Within r2SCAN+rVV10, the initially clean wurtzite ZnO(10$\bar{1}$0) surface after adsorption of 17.9 H atoms per nm² (periodic surface cell, 1.34 nm² in area) (remark: a rebuilt layer, which a real surface needn't reach) is found to have a mean net atomic charge (Bader) before modification, surface O that gains 1 added H neighbors of -1.24 e, a Q$_{Bader}$ (mean, after modification) of surface O bonded to 1 added H of -1.27 e, a mean O–Zn back-bond length before modification, for back bonds that stay intact, surface O bonded to 1 of the added H of 1.899 Å and an avg. O-Zn back bond length, modified surface, intact bonds, surface O with 1 added H of 1.983 Å.

Within r2SCAN+rVV10, a rearranged NH$_2$- and NH-terminated amorphous Si$_3$N$_4$ surface at an adsorbed HCl coverage of 5.2 nm⁻² (periodic surface cell, 1.16 nm² in area) (remark: a rebuilt layer, which a real surface needn't reach; one patch of a glass that a learned potential made) is found to have a mean q$_{Bader}$(N) before modification, lifted surface N bonded to 1 added H atoms of -2.40 e, an average Bader atomic charge after the modification, for lifted surface N bonded to 1 of the added H of -2.03 e, an initial mean length of the N–Si back bonds that survive modification, for surface N that ends up lifted and bonded to 1 added H of 1.721 Å and a N–Si bond length following modification, averaged over the intact back bonds of raised surface N bonded to 1 added H of 1.692 Å.

Within r2SCAN+rVV10, initially bare C-type (bixbyite) In$_2$O$_3$(111) after HF adsorption to a surface coverage of 6.8 per square nanometer (periodic surface cell, 1.78 nm² in area) (remark: a rebuilt layer, which a real surface needn't reach) is found to have a mean net atomic charge (Bader) before modification, surface O that gains 2 added H neighbors of -1.24 e, a Q$_{Bader}$ (mean, after modification) of surface O bonded to 2 added H of -1.23 e, a mean O–In back-bond length before modification, for back bonds that stay intact, surface O bonded to 2 of the added H of 2.096 Å and an avg. O-In back bond length, modified surface, intact bonds, surface O with 2 added H of 2.182 Å.

Si$_{0.5}$Ge$_{0.5}$(100)-(2×1) precovered with 1 ML H (one per dimer atom), after adsorptive uptake of 19.6 O/nm² (periodic surface cell, 1.23 nm² in area) was studied in r2SCAN+rVV10 (remark: a rebuilt layer, which a real surface needn't reach; one random arrangement of the alloy), where its mean net atomic charge (Bader) before modification, surface Si that gains 3 added O neighbors equals 0.29 e, its Q$_{Bader}$ (mean, after modification) of surface Si bonded to 3 added O equals 2.59 e, its average length of intact back bonds to Ge and Si before modification, for surface Si that bonds to 3 added O equals 2.383 Å and its avg. length of intact Si–Ge/Si–Si back bonds, after modification, surface Si with 3 added O equals 2.289 Å.

hydroxylated m-ZrO$_2$($\bar{1}$11) (4.5 bridging OH/nm²) after adsorption of 3.0 HF/nm² (periodic surface cell, 1.33 nm² in area) was studied in r2SCAN+rVV10 (remark: a rebuilt layer, which a real surface needn't reach), where its mean net atomic charge (Bader) before modification, surface Zr that gains 1 added F neighbors equals 2.67 e, its Q$_{Bader}$ (mean, after modification) of surface Zr bonded to 1 added F equals 2.72 e, its mean Zr–O back-bond length before modification, for back bonds that stay intact, surface Zr bonded to 1 of the added F equals 2.150 Å and its avg. Zr-O back bond length, modified surface, intact bonds, surface Zr with 1 added F equals 2.180 Å.

Within r2SCAN+rVV10, a MgO(100) slab with 11.4 HBr per nm² adsorbed on its originally bare surface (periodic surface cell, 1.41 nm² in area) (remark: a rebuilt layer, which a real surface needn't reach) is found to have a mean net atomic charge (Bader) before modification, surface Mg that gains 1 added Br neighbors of 1.74 e, a Q$_{Bader}$ (mean, after modification) of surface Mg bonded to 1 added Br of 1.74 e, a mean Mg–O back-bond length before modification, for back bonds that stay intact, surface Mg bonded to 1 of the added Br of 2.097 Å and an avg. Mg-O back bond length, modified surface, intact bonds, surface Mg with 1 added Br of 2.091 Å.

monoclinic HfO$_2$($\bar{1}$11) bearing 2.3 terminal and 2.3 bridging OH groups per nm², after uptake of 6.1 HF per nm² (periodic surface cell, 1.31 nm² in area) was studied in r2SCAN+rVV10 (remark: a rebuilt layer, which a real surface needn't reach), where its mean net atomic charge (Bader) before modification, surface Hf that gains 1 added F neighbors equals 2.72 e, its Q$_{Bader}$ (mean, after modification) of surface Hf bonded to 1 added F equals 2.74 e, its mean Hf–O back-bond length before modification, for back bonds that stay intact, surface Hf bonded to 1 of the added F equals 2.149 Å and its avg. Hf-O back bond length, modified surface, intact bonds, surface Hf with 1 added F equals 2.134 Å.

initially bare Ag(100), after adsorbing 9.0 Cl per nm² (1.33 nm² cell) was studied in r2SCAN+rVV10 (remark: a rebuilt layer, which a real surface needn't reach), where its mean q$_{Bader}$(Ag) before modification, lifted surface Ag bonded to 3 added Cl atoms equals -0.02 e, its average Bader atomic charge after the modification, for lifted surface Ag bonded to 3 of the added Cl equals 0.56 e, its average length of the intact Ag–Ag back bonds before surface modification, for a lifted surface Ag that binds 3 added Cl equals 2.883 Å and its avg. d(Ag–Ag) of intact backbonds after modification (lifted surface Ag bound to 3 added Cl) equals 2.849 Å.

Within r2SCAN+rVV10, the reconstructed clean β-Ga$_2$O$_3$(010) surface after adsorption of 0.7 HBr molecules per nm² (periodic surface cell, 1.37 nm² in area) is found to have a mean net atomic charge (Bader) before modification, surface O that gains 1 added H neighbors of -1.21 e, a Q$_{Bader}$ (mean, after modification) of surface O bonded to 1 added H of -1.27 e, a mean O–Ga back-bond length before modification, for back bonds that stay intact, surface O bonded to 1 of the added H of 1.825 Å and an avg. O-Ga back bond length, modified surface, intact bonds, surface O with 1 added H of 1.937 Å.

Within r2SCAN+rVV10, SnO$_2$(110) (rutile, fluorinated, initial terminal F: 4.7 nm⁻², initial bridging F: 4.7 nm⁻², HF adsorbed: 6.2 nm⁻²) (periodic surface cell, 1.29 nm² in area) (remark: a rebuilt layer, which a real surface needn't reach; sensitive to the slab's thickness) is found to have a mean net atomic charge (Bader) before modification, surface Sn that gains 1 added F neighbors of 2.65 e, a Q$_{Bader}$ (mean, after modification) of surface Sn bonded to 1 added F of 2.67 e, a mean Sn–O back-bond length before modification, for back bonds that stay intact, surface Sn bonded to 1 of the added F of 2.089 Å and an avg. Sn-O back bond length, modified surface, intact bonds, surface Sn with 1 added F of 2.069 Å.

Within r2SCAN+rVV10, the initially bare amorphous Al$_2$O$_3$ surface at an adsorbed HF coverage of 5.4 nm⁻² (periodic surface cell, 1.11 nm² in area) (remark: a rebuilt layer, which a real surface needn't reach; one patch of a glass that a learned potential made; the slab may be too thin) is found to have a mean net atomic charge (Bader) before modification, surface Al that gains 1 added F neighbors of 2.57 e, a Q$_{Bader}$ (mean, after modification) of surface Al bonded to 1 added F of 2.60 e, a mean Al–O back-bond length before modification, for back bonds that stay intact, surface Al bonded to 1 of the added F of 1.778 Å and an avg. Al-O back bond length, modified surface, intact bonds, surface Al with 1 added F of 1.802 Å.

monolayer MoS2, after replacing 5.7 S per nm² by O (1.40 nm² cell) was studied in r2SCAN+rVV10, where its mean net atomic charge (Bader) before modification, surface Mo that gains 1 added O neighbors equals 1.33 e, its Q$_{Bader}$ (mean, after modification) of surface Mo bonded to 1 added O equals 1.44 e, its mean Mo–S back-bond length before modification, for back bonds that stay intact, surface Mo bonded to 1 of the added O equals 2.403 Å and its avg. Mo-S back bond length, modified surface, intact bonds, surface Mo with 1 added O equals 2.426 Å.

Ir(111) slab, initially bare, with Cl surface coverage of 1.3 atoms per square nanometre (periodic surface cell, 0.76 nm² in area) was studied in r2SCAN+rVV10, where its mean net atomic charge (Bader) before modification, surface Ir that gains 1 added Cl neighbors equals -0.07 e, its Q$_{Bader}$ (mean, after modification) of surface Ir bonded to 1 added Cl equals 0.05 e, its d$_{bb}$(Ir–Ir), mean over intact back bonds, before modification, surface Ir bonded to 1 added Cl equals 2.699 Å and its mean interatomic distance along intact Ir–Ir back bonds in the modified surface, for surface Ir binding 1 added Cl equals 2.721 Å.

Within r2SCAN+rVV10, InGaZnO$_4$ (amorphous, initially bare) after 2-for-1 substitution of Br for O at 3.4 O sites per square nanometer (periodic surface cell, 1.16 nm² in area) (remark: a rebuilt layer, which a real surface needn't reach; one patch of a glass that a learned potential made) is found to have a mean net atomic charge (Bader) before modification, surface In that gains 3 added Br neighbors of 1.84 e, a Q$_{Bader}$ (mean, after modification) of surface In bonded to 3 added Br of 1.73 e, a mean In–O back-bond length before modification, for back bonds that stay intact, surface In bonded to 3 of the added Br of 2.184 Å and an avg. In-O back bond length, modified surface, intact bonds, surface In with 3 added Br of 2.170 Å.

Within r2SCAN+rVV10, NiSi(010) (Pnma, b < a and b < c) with 21.3 H atoms per nm² adsorbed on the clean surface (periodic surface cell, 1.13 nm² in area) (remark: a rebuilt layer, which a real surface needn't reach; the starting surface has a lower form) is found to have a mean q$_{Bader}$(Si) before modification, lifted surface Si bonded to 4 added H atoms of 0.28 e, an average Bader atomic charge after the modification, for lifted surface Si bonded to 4 of the added H of 2.40 e, an initial mean length of the Si–Ni back bonds that survive modification, for surface Si that ends up lifted and bonded to 4 added H of 2.281 Å and a Si–Ni bond length following modification, averaged over the intact back bonds of raised surface Si bonded to 4 added H of 2.325 Å.

the NiAl(110) surface carrying 13.0 adsorbed hydrogen atoms per nm², with no adsorbates beforehand (periodic surface cell, 0.92 nm² in area) was studied in r2SCAN+rVV10, where its mean net atomic charge (Bader) before modification, surface Ni that gains 2 added H neighbors equals -1.81 e, its Q$_{Bader}$ (mean, after modification) of surface Ni bonded to 2 added H equals -1.26 e, its mean Ni–Al back-bond length before modification, for back bonds that stay intact, surface Ni bonded to 2 of the added H equals 2.448 Å and its avg. Ni-Al back bond length, modified surface, intact bonds, surface Ni with 2 added H equals 2.485 Å.

Within r2SCAN+rVV10, initially bare rutile TiO2(110), after adsorbing 3.5 HCl per nm² (1.15 nm² cell) (remark: a rebuilt layer, which a real surface needn't reach; sensitive to the slab's thickness) is found to have a mean net atomic charge (Bader) before modification, surface Ti that gains 1 added Cl neighbors of 2.33 e, a Q$_{Bader}$ (mean, after modification) of surface Ti bonded to 1 added Cl of 2.33 e, a mean Ti–O back-bond length before modification, for back bonds that stay intact, surface Ti bonded to 1 of the added Cl of 1.958 Å and an avg. Ti-O back bond length, modified surface, intact bonds, surface Ti with 1 added Cl of 1.951 Å.

Within r2SCAN+rVV10, alpha-cristobalite SiO$_2$(101) bearing 4.9 × 10¹⁴ F atoms/cm², after subsequent adsorption of 4.9 × 10¹⁴ HF molecules/cm² (periodic surface cell, 1.63 nm² in area) (remark: a rebuilt layer, which a real surface needn't reach) is found to have a mean q$_{Bader}$(O) before modification, lifted surface O bonded to 1 added H atoms of -1.68 e, an average Bader atomic charge after the modification, for lifted surface O bonded to 1 of the added H of -1.46 e, an initial mean length of the O–Si back bonds that survive modification, for surface O that ends up lifted and bonded to 1 added H of 1.610 Å and an O–Si bond length following modification, averaged over the intact back bonds of raised surface O bonded to 1 added H of 1.626 Å.

Within r2SCAN+rVV10, initially bare Pt(110), after adsorbing 18.4 Cl per nm² (0.87 nm² cell) (remark: a rebuilt layer, which a real surface needn't reach; its electronic state is in doubt; r2SCAN+rVV10's magnetism here may be an artefact) is found to have a mean q$_{Bader}$(Pt) before modification, lifted surface Pt bonded to 4 added Cl atoms of -0.03 e, an average Bader atomic charge after the modification, for lifted surface Pt bonded to 4 of the added Cl of 0.63 e, an average length of the intact Pt–Pt back bonds before surface modification, for a lifted surface Pt that binds 4 added Cl of 2.775 Å and an avg. d(Pt–Pt) of intact backbonds after modification (lifted surface Pt bound to 4 added Cl) of 3.379 Å.

AlN(10-10), with one NH2 on each top Al and one H on each top N, after replacing 4.3 NH2 per nm² by Cl (0.93 nm² cell) was studied in r2SCAN+rVV10, where its mean net atomic charge (Bader) before modification, surface Al that gains 1 added Cl neighbors equals 2.51 e, its Q$_{Bader}$ (mean, after modification) of surface Al bonded to 1 added Cl equals 2.50 e, its mean Al–N back-bond length before modification, for back bonds that stay intact, surface Al bonded to 1 of the added Cl equals 1.898 Å and its avg. Al-N back bond length, modified surface, intact bonds, surface Al with 1 added Cl equals 1.872 Å.

Within r2SCAN+rVV10, hydroxylated bixbyite Y2O3(111), with 3.1 bridging OH per nm², after adsorbing 2.1 HF per nm² (1.94 nm² cell) is found to have a mean net atomic charge (Bader) before modification, surface O that gains 1 added H neighbors of -1.46 e, a Q$_{Bader}$ (mean, after modification) of surface O bonded to 1 added H of -1.35 e, a mean O–Y back-bond length before modification, for back bonds that stay intact, surface O bonded to 1 of the added H of 2.212 Å and an avg. O-Y back bond length, modified surface, intact bonds, surface O with 1 added H of 2.494 Å.

silicon (100) surface, initially bare with p(2×2) buckled dimers, with 13.5 × 10¹⁴ Cl atoms/cm² adsorbed (periodic surface cell, 1.18 nm² in area) was studied in r2SCAN+rVV10 (remark: a rebuilt layer, which a real surface needn't reach), where its mean q$_{Bader}$(Si) before modification, lifted surface Si bonded to 3 added Cl atoms equals 0.32 e and its average Bader atomic charge after the modification, for lifted surface Si bonded to 3 of the added Cl equals 2.25 e.

the InP(110) surface carrying 16.3 adsorbed hydrogen atoms per nm², with no adsorbates beforehand (periodic surface cell, 1.47 nm² in area) was studied in r2SCAN+rVV10 (remark: a rebuilt layer, which a real surface needn't reach), where its mean net atomic charge (Bader) before modification, surface P that gains 1 added H neighbors equals -0.96 e, its Q$_{Bader}$ (mean, after modification) of surface P bonded to 1 added H equals -0.16 e, its mean P–In back-bond length before modification, for back bonds that stay intact, surface P bonded to 1 of the added H equals 2.555 Å and its avg. P-In back bond length, modified surface, intact bonds, surface P with 1 added H equals 2.568 Å.

Within r2SCAN+rVV10, a rearranged form of bare C54-TiSi2(001), after adsorbing 11.5 Cl per nm² (periodic surface cell, 1.57 nm² in area) (remark: a rebuilt layer, which a real surface needn't reach) is found to have a mean q$_{Bader}$(Si) before modification, lifted surface Si bonded to 3 added Cl atoms of -0.29 e and an average Bader atomic charge after the modification, for lifted surface Si bonded to 3 of the added Cl of 2.14 e.